DFT results

Within PBEsol, a neutral In vacancy (site 5 of 5) in In5GaP5Sb (space group Pmm2) (24-atom cell, from the pure elements) (remark: doubtful) is found to have a formation enthalpy of 4.02 eV.